Hf4GePN2 (space group P-6m2, No. 187), (11-20)-oriented surface, 8.2 Å thick film by HSE -> computed band gap 0.00 eV
In (space group I4/mmm), Nb substituting for In, 1 in 32 by HSE (remark: doubtful: it includes the strain energy of another functional's geometry) -> substitution energy 1.29 eV
lanthanum orthovanadate (LaVO4) (space group I4_1/a, No. 88), (001)-oriented surface, 5.9 Å thick film by r²SCAN -> conduction band minimum below the vacuum level 3.37 eV
CoCu2Al (space group R3m, No. 160) by EAM (force field) -> lowest optical phonon frequency at Γ (imaginary shown as negative) 60.39 1/cm
Ti4AuAg (space group P4/mmm, No. 123), neutral Ti monovacancy (next to 4 Au and 8 Ti), 24-atom supercell by GGA-PBEsol -> density of states within about 0.4 eV of the Fermi energy 0.871 states/eV per atom
Sn3Ge4Si5 (space group P1, No. 1), neutral Ge monovacancy (site 1 of 4), 24-atom supercell by r²SCAN -> density of states within about 0.4 eV of the Fermi energy 0.168 states/eV per atom
blue gold (AuIn2), Au-site Mo, 1 of 8 replaced by r²SCAN+D3(BJ)-ATM -> density of states within about 0.4 eV of the Fermi energy 0.373 states/eV per atom
In3Ga4PAs6 (space group Cm, No. 8), Ga-site Si (site 3 of 4), 1 of 12 replaced by r²SCAN -> computed electronic gap between occupied and empty levels 0.000 eV
V3Ga2, slab model of the (100) surface, approximately 10 Å thick, with Al on the outermost Ga sites by GGA-PBEsol -> workfunction 4.34 eV
ordered InP0.75As0.25 (space group P3m1, No. 156), (11-20)-oriented surface, 10.5 Å thick film by SOGGA (remark: doubtful: it includes the strain energy of another functional's geometry) -> surface energy 0.57 J m-2
tetragonal WO3 (space group P4/ncc) by WC -> computed widest gap in the density of states around EF 1.012 eV, computed electronic gap between occupied and empty levels 1.012 eV; vs experimental value: WO3 (P21/c): band gap = 2.7 eV (indirect)
Sr2InGa3S8 (space group P222) by PET-MAD-S 1.6 (machine-learned potential) -> compression modulus 38 GPa
Ru2CoCuAl2 (space group P4/mmm, No. 123) by vdW-DF2 -> density of states within about 0.2 eV of the Fermi energy 1.063 states/eV per atom
Mg14ZnSi (space group P-6m2, No. 187), neutral Mg monovacancy (next to 10 Mg and 2 Si), 32-atom supercell by GGA-PBEsol -> density of states within about 0.4 eV of the Fermi energy 0.415 states/eV per atom
NbMo2ReS8 (space group Pmm2, No. 25) by HSE06+D3(BJ) -> density of states within about 0.4 eV of the Fermi energy 0.225 states/eV per atom
Sr6RhPt (space group P-31c), Al substituting for Pt, 1 in 4 by HSE -> substitution energy 2.49 eV
La2NiAgZn (space group P21/m), Li substituting for Ag, 12.5% Li by HISS -> density of states within about 0.4 eV of the Fermi energy 0.595 states/eV per atom
Zr2Ag4Zn3 (space group Fmmm, No. 69), (001)-oriented surface, 6.7 Å thick film by GGA-PBEsol -> workfunction 4.52 eV
Pb4SnS5 (space group R-3m, No. 166), Pb-site Ga (site 3 of 4), Ga doping level: 6.25% by GGA-PBEsol -> cell parameter a 4.127 Å, c lattice constant 50.65 Å, avg. dopant–NN distance (6 neighbors) 2.860 Å, ΔV_atom/V_atom -1.511 %
Hf2ZrTiO8 (space group Pm), neutral Hf vacancy (site 1 of 2), 24-atom cell by AM05 (remark: doubtful: the moment doesn't fit the electron count, so bands are partly filled on this k-mesh) -> computed widest gap in the density of states around EF 1.774 eV, computed electronic gap between occupied and empty levels 0.000 eV
Hf3RhAu2Al3 (space group P-62m, No. 189), (10-10)-oriented surface, 11.5 Å thick film by r²SCAN -> workfunction 3.70 eV
PtTeSe4, freestanding sheet by LDA -> conduction band minimum below the vacuum level 4.79 eV
MgZn5Se2Te4 (space group P3m1, No. 156), neutral Se antisite on the Te site (site 4 of 4), 36-atom supercell by GW (G0W0@r²SCAN) -> computed widest gap in the density of states around EF 2.041 eV, computed electronic gap between occupied and empty levels 2.041 eV
Ca2Zn3Ga4Sn (space group C222, No. 21), Zn-site Ni (8-fold site), 1 of 9 replaced by r²SCAN -> cell parameter a 5.884 Å, b lattice parameter 5.910 Å, c lattice constant 11.26 Å, avg. dopant–NN distance (8 neighbors) 2.721 Å, ΔV_atom/V_atom -1.883 %